{"compound": "FeCo2Ga", "space_group": "P4/mmm", "method": "DFT (PBEsol)", "E_Hill [GPa]": 227.9, "elastic modulus C11 [GPa]": 353.5, "elastic modulus C12 [GPa]": 94.69, "elastic modulus C13 [GPa]": 186.6, "elastic modulus C33 [GPa]": 247.1, "elastic modulus C44 [GPa]": 148.9}
{"compound": "NiSi2", "space_group": "Fm-3m", "method": "rSCAN", "average DOS within approximately ±0.2 eV of the Fermi level [states/eV per atom]": 0.274, "mean carrier speed at the Fermi energy [10⁵ m/s]": 6.691}
{"compound": "PbSn2ZnSe4", "space_group": "Pmm2", "method": "DFT (PBEsol)", "cell volume per atom [Å3/atom]": 25}
{"compound": "Fe2Pt2Ni3", "space_group": "Cmmm", "method": "BEEF-vdW", "average DOS within approximately ±0.2 eV of the Fermi level [states/eV per atom]": 1.083, "spin polarization near the Fermi level [%]": -57.18, "maximum spin magnetic moment on a single atom [Bohr magnetons]": 2.657}
{"compound": "Cs2Sr2PAs", "space_group": "P4mm", "method": "DFT (PBEsol)", "cell volume per atom [Å3/atom]": 39}
{"compound": "Au5Si", "space_group": "C2/m", "method": "SevenNet-l3i5 (machine-learned potential)", "cell volume per atom [Å3/atom]": 18}
{"compound": "BaLa2MgS5", "space_group": "I4/mcm", "system": "-1% uniaxial deformation along [110]", "method": "PET-OMAD-S (machine-learned potential)", "cell volume per atom [Å3/atom]": 24}
{"compound": "Mo2W5", "space_group": "R-3m", "method": "DFT (r2SCAN)", "cell volume per atom [Å3/atom]": 16}